[r²SCAN + Kubo-Greenwood on PBEsol geometries] OsAl [Pm3̄m], antisite disorder, long-range order parameter S = 0.75, with 1 fully ordered and 0 fully disordered, static lattice, directionally averaged (remark: not checked against measurements; run without spin, though such a defect may be magnetic; spin-orbit coupling, which is left out, would probably raise it): residual electrical resistivity = 154 micro-ohm cm
[r²SCAN + Kubo-Greenwood on PBEsol geometries] TiN [Fm3̄m], randomly placed Cl atoms on N sites, N-site fraction 12%, overall site fraction 5.8/100, no phonons, direction-averaged (remark: not checked against measurements): residual electrical resistivity = 56.8 micro-ohm cm, ρ_res/c (c = defect concentration) = 9.8 μΩ cm per % of sites